Calculated properties

Within vdW-DF3-opt2, ScZrRhCu (F-43m) is found to have a DOS within ~0.2 eV of EF of 0.756 states/eV per atom and a Fermi-surface average of vF of 3.864 10⁵ m/s.